Computed values

Q: What does DFT-r2SCAN give for an O atom (bonded to 4 In; to 3 In without the defect; 2.96 Å from the defect) at an O vacancy (charge +2; the missing O was bonded to 4 In; nearest metals In at 2.1 Å, In at 2.2 Å, In at 2.3 Å, In at 2.7 Å and In at 3.5 Å) in In2O3 in the amorphous state (remark: not checked against measurements; a learned potential made the glass; the structure isn't a minimum in HSE06; includes a lasting rearrangement of the glass; without the cell's charged background, about 0.2 eV higher per unit of positive charge; with the core hole its sign may differ)?
A: The O 1s binding energy shift without final-state effects, relative to the O average in the defect-free film is 0.46 eV and the change in the atom's initial-state O 1s binding energy on introducing the defect is 0.66 eV.

Q: What does DFT-HSE06 give for near-interfacial V_O (F added) in Al2O3/Si(001) (0.2 Å into the amorphous Al2O3 from interface 1, the upper (001) face of Si against Al2O3) (remark: one site in one model)?
A: The total spin magnetisation in charge state +1 is 0.00 Bohr magnetons, the nearest-neighbour distance of the F atom (F–Si), q = +1 is 1.748 Å and the Q(F) from IAO analysis, charge state +1 is -0.48 e.

Q: What does DFT-r2SCAN give for an O atom (bonded to 1 Ga and 3 Zn; 3.19 Å from the defect) at an O vacancy holding one H (charge -1; as H on metal; the missing O was bonded to 2 Ga and 2 Zn; nearest metals Ga at 1.1 Å, Ga at 1.7 Å, Zn at 2.5 Å, Ga at 3.2 Å and Zn at 3.4 Å) in amorphous Ga-Zn oxide (Ga:Zn = 2:1) (remark: not checked against measurements; a learned potential made the glass; metals trap two of the electrons, and in HSE06 such forms are almost never as stable as charge +1; includes a lasting rearrangement of the glass; without the cell's charged background, about 0.2 eV higher per unit of positive charge; with the core hole its sign may differ)?
A: The O 1s binding energy shift without final-state effects, relative to the O average in the defect-free film is 0.22 eV and the change in the atom's initial-state O 1s binding energy on introducing the defect is 0.51 eV.

Q: What does CCSD(T)//PBE0-D3(BJ) give for the gas-phase reaction VCp2 + HF → VCpF + CpH (remark: not checked against measurements)?
A: The heat of reaction at 298 K (ΔH, negative if exothermic) is 84.7 kJ mol⁻¹.

Q: What does RPBE on rescaled r2SCAN geometries give for H bound to the C vacancy in cubic NbC (niobium monocarbide) [Fm-3m] (H in 6-fold Nb coordination) (remark: not checked against measurements)?
A: The ZPE-uncorrected E_bind(H_i–vacancy) with attraction taken as positive is 1.97 eV and the zero-point-corrected vacancy binding energy E_bind of interstitial H (ZPE from r2SCAN, positive when binding is favorable) is 2.14 eV.

Q: What does DFT-r2SCAN give for the Σ9 (114)[1-10] symmetric tilt grain boundary in CsCl-type NiAl (remark: not checked against measurements)?
A: The work of separation is 3.75 J/m2.

Q: What does ωB97M-V//ωB97X-D3(BJ) give for the gas-phase dissociative ionization e⁻ + Ru(CO)2(PMe3) → Ru(CO)(PMe3) + CO⁺ + 2 e⁻ (remark: not checked against measurements; a ground state's spin is unsure)?
A: The thermodynamic energy threshold E_thr at 0 K is 16.00 eV.

Task: estimate the binary-encounter-Bethe (BEB) theory on Hartree-Fock orbitals with an ωB97M-V threshold result for gaseous SiH3(CH2SiMe3) (name: (trimethylsilylmethyl)silane) (remark: not checked against measurements).
Answer: total electron ionization cross section at 100 eV 17.9 Å², total electron ionization cross section at 200 eV 13.8 Å², total electron ionization cross section at 500 eV 7.87 Å² and total electron ionization cross section at 1000 eV 4.71 Å²